Calculated properties

TASK predicts that hexagonal NbAu2 [P6/mmm, No. 191] (remark: not checked against measurements; the lattice has imaginary phonons at 295 K in one or more functionals) has an areal ballistic conductance for transport normal to the (0001) plane of 0.600 ×10¹⁵ S/m², an areal ballistic conductance for transport normal to the (10-10) plane of 0.250 ×10¹⁵ S/m², an areal ballistic conductance for transport normal to the (11-20) plane of 0.255 ×10¹⁵ S/m², an areal ballistic conductance for transport normal to the (10-11) plane of 0.542 ×10¹⁵ S/m² and an orientation-averaged ballistic conductance per unit area of 0.420 ×10¹⁵ S/m².
r2SCAN + SOC gives orthorhombic Rh5Ge3 [Pbam, No. 55] (r2SCAN structure, axes c < a < b) an areal ballistic conductance for transport normal to the (111) plane of 0.373 ×10¹⁵ S/m².
r2SCAN + SOC gives tetragonal La7Ni16 [I-42m, No. 121] (r2SCAN structure) an areal ballistic conductance for transport normal to the (001) plane of 0.224 ×10¹⁵ S/m², an areal ballistic conductance for transport normal to the (100) plane of 0.216 ×10¹⁵ S/m², an areal ballistic conductance for transport normal to the (110) plane of 0.220 ×10¹⁵ S/m², an areal ballistic conductance for transport normal to the (101) plane of 0.225 ×10¹⁵ S/m² and an areal ballistic conductance for transport normal to the (111) plane of 0.225 ×10¹⁵ S/m².
DFT-PBEsol predicts that cubic RbBi2 [Fd-3m, No. 227] (r2SCAN structure) (remark: without dispersion, so weakly bound layers or chains may lie too far apart) has an areal ballistic conductance for transport normal to the (001) plane of 0.496 ×10¹⁵ S/m², an areal ballistic conductance for transport normal to the (110) plane of 0.502 ×10¹⁵ S/m² and an areal ballistic conductance for transport normal to the (111) plane of 0.451 ×10¹⁵ S/m².
DFT (r2SCAN) gives FeB-type YPt [Pnma] (r2SCAN structure, axes b < c < a) an areal ballistic conductance for transport normal to the (001) plane of 0.365 ×10¹⁵ S/m², an areal ballistic conductance for transport normal to the (100) plane of 0.490 ×10¹⁵ S/m², an areal ballistic conductance for transport normal to the (010) plane of 0.529 ×10¹⁵ S/m², an areal ballistic conductance for transport normal to the (110) plane of 0.514 ×10¹⁵ S/m², an areal ballistic conductance for transport normal to the (101) plane of 0.415 ×10¹⁵ S/m² and an areal ballistic conductance for transport normal to the (011) plane of 0.456 ×10¹⁵ S/m².
LAK predicts that K4P3 [Cmcm] (r2SCAN structure, axes a < b < c) (remark: without dispersion, so weakly bound layers or chains may lie too far apart) has an areal ballistic conductance for transport normal to the (001) plane of 0.0553 ×10¹⁵ S/m², an areal ballistic conductance for transport normal to the (100) plane of 0.184 ×10¹⁵ S/m², an areal ballistic conductance for transport normal to the (010) plane of 0.0236 ×10¹⁵ S/m², an areal ballistic conductance for transport normal to the (110) plane of 0.168 ×10¹⁵ S/m², an areal ballistic conductance for transport normal to the (101) plane of 0.174 ×10¹⁵ S/m² and an areal ballistic conductance for transport normal to the (011) plane of 0.0373 ×10¹⁵ S/m².
DFT (r2SCAN) gives tetragonal LuNi2B2C (lutetium nickel borocarbide) [I4/mmm, No. 139] (r2SCAN structure) an areal ballistic conductance for transport normal to the (001) plane of 0.726 ×10¹⁵ S/m², an areal ballistic conductance for transport normal to the (100) plane of 0.736 ×10¹⁵ S/m², an areal ballistic conductance for transport normal to the (110) plane of 0.801 ×10¹⁵ S/m², an areal ballistic conductance for transport normal to the (101) plane of 0.751 ×10¹⁵ S/m² and an areal ballistic conductance for transport normal to the (111) plane of 0.795 ×10¹⁵ S/m².
DFT (r2SCAN) predicts that hexagonal Sc5Sn3 [P63/mcm, No. 193] (r2SCAN structure) has an areal ballistic conductance for transport normal to the (0001) plane of 0.219 ×10¹⁵ S/m², an areal ballistic conductance for transport normal to the (10-10) plane of 0.191 ×10¹⁵ S/m², an areal ballistic conductance for transport normal to the (11-20) plane of 0.191 ×10¹⁵ S/m² and an areal ballistic conductance for transport normal to the (10-11) plane of 0.211 ×10¹⁵ S/m².